DFT results

Si adatom on Ni/Si-terminated δ-Ni2Si(101), most stable bulk-truncated termination; DFT (r2SCAN) (remark: not checked against measurements); hop-rate prefactor along [010] (Vineyard, harmonic approximation) 7.2 THz; magnitude of the imaginary phonon frequency at the diffusion saddle point, along [010] 3.3 THz
palladium silicide (P-62m), Pd vacancy (V_Pd); DFT (r2SCAN) (remark: not checked against measurements; the vibrations may not be converged with the k-points; the crystal distorts easily, so it may depend on the cell; may be far off, as the crystal is nearly unstable; an unusually small prefactor, for which the harmonic approximation is untested); Vineyard prefactor of the jump rate, basal-plane hop 2.6e-05 THz